HSE06@PBE predicts that NbAsO5 (P4/nmm) has a calculated band gap of 5.22 eV.
DFT-r2SCAN gives a substitutional Si impurity at the P site in Br₂InP₂V (P6̄m2) (25% Si) a density of states within about 0.4 eV of the Fermi level of 0.534 states/eV per atom.
MACE-MPA-0 (machine-learned potential) predicts that the (11-20) surface of TaCu (R-3m) (5.5 Å film) has a surface energy of 1.84 J/m².
DFT (LDA) predicts that a 2D slab of BN (Fmm2) (2 layers) has a cleavage energy of 0.15 J/m².
DFT (LDA) predicts that the (110) face of AlCo₂Rh (Pmmm) (6.3 Å film) has a density of states within about 0.2 eV of the Fermi level of 1.338 states/eV per atom, a spin polarisation near the Fermi level of -43.43 % and a largest spin moment on one atom of 1.385 μB.
DFT-PBEsol gives the (100) surface of MgZn3S4 (Pmn21) (5.7 Å film) an electron affinity of 3.28 eV.
r2SCAN+rVV10 gives BiSbSeTe2 (C2/m) (remark: doubtful: it includes the strain energy of another functional's geometry) a formation energy of -0.27 eV per atom.
DFT (LDA) predicts that a neutral missing In atom (site 2 of 3) in ordered In₀.₅Al₀.₅As (P1) (24-atom cell, from the pure elements) (remark: doubtful: it includes the strain energy of another functional's geometry) has a formation energy of 3.48 eV.
DFT-PBEsol gives the (010) face of O₄TiV (Cmmm) (13.1 Å film) a net magnetic moment of 0.17 μB per atom.
DFT (LDA) gives the (001) face of Al₁₂Mo (Im3̄) (3.8 Å film) a work function of 4.11 eV.
PBE+D3(BJ) gives BiSbTe3 (R3m) a formation energy of -0.18 eV per atom.
DFT-PBE predicts that the (100) surface of Pd2GeSi (Pmn21) (6.9 Å film) has a work function of 4.33 eV.